Calculated properties

SrAuScSe3 (P2_1/m) by HSE06 with spin–orbit coupling -> equilibrium electron-hole pair density of the undoped crystal at 300 K 6.2e+14 per cm³, equilibrium electron-hole pair density of the undoped crystal at 600 K 2.9e+17 per cm³, equilibrium electron-hole pair density of the undoped crystal at 900 K 3e+18 per cm³
CuSe2Br (P2_1/c), 300 K by r2SCAN+rVV10 -> median phonon mean free path for heat conduction 17 nm, median phonon group velocity (heat-carrying modes) 1.3 km s⁻¹, median phonon lifetime (heat-carrying modes) 12 ps
GeSiSe3 (P-31m), 300 K by r2SCAN+rVV10 -> v_median of heat carriers along the axis of largest κ 1.9 km s⁻¹, median relaxation time of heat-carrying phonons along the highest-κ direction 12 ps
CaIn2P2 (R-3m) by r2SCAN+rVV10 (remark: without LO-TO splitting) -> highest Γ-point phonon frequency 289 cm^-1
ordered Mg0.2Cd0.8Se (R3m) by HSE06 with spin–orbit coupling -> equilibrium electron-hole pair density of the undoped crystal at 900 K 7.9e+14 per cm³
TlTbTe2 (R-3m), 300 K by r2SCAN+rVV10 -> median phonon mean free path for heat conduction 17 nm, median phonon group velocity (heat-carrying modes) 1.4 km s⁻¹, median phonon lifetime (heat-carrying modes) 11 ps
ordered Sr0.25Ca0.75HfO3 (Pm) by r²SCAN (remark: signs depend on the cell's orientation) -> piezoelectric polarisation per unit strain, e31 0.03 C m⁻², piezoelectric polarisation per unit strain, e32 0.07 C m⁻², piezoelectric polarisation per unit strain, e33 0.04 C m⁻², piezoelectric polarisation per unit strain, e35 -0.19 C m⁻²
YP3O9 (Cc), mobile electrons by HSE06 with spin–orbit coupling -> peak thermoelectric power factor per relaxation time at 300 K 3.1 ×10¹⁰ W/(m K² s), peak thermoelectric power factor per relaxation time at 600 K 8.5 ×10¹⁰ W/(m K² s), peak thermoelectric power factor per relaxation time at 900 K 15 ×10¹⁰ W/(m K² s)
RbBrO3 (R3m), mobile electrons by r2SCAN with spin–orbit coupling -> peak thermoelectric power factor per relaxation time at 300 K 6.1 ×10¹⁰ W/(m K² s), peak thermoelectric power factor per relaxation time at 600 K 22 ×10¹⁰ W/(m K² s), peak thermoelectric power factor per relaxation time at 900 K 43 ×10¹⁰ W/(m K² s)
Mg2Ru5B4 (Pbam) by GGA-PBEsol -> intrinsic resistivity at 300 K 29 micro-ohm cm
YAgO2 (R-3m) by r²SCAN -> αe 1.45, Eb (electron polaron) 89 meV, effective mass of the electron polaron 0.83 m_e, mean LO phonon frequency ωLO 60 meV
ZnIn2GeN4 (I-42m), 300 K by r²SCAN -> 3rd-order/2nd-order force ratio in percent for thermal displacements with classical statistics 15, percent 4-phonon contribution to τ⁻¹ of heat-carrying phonons 4, wave-like tunneling share of κL in percent 0.00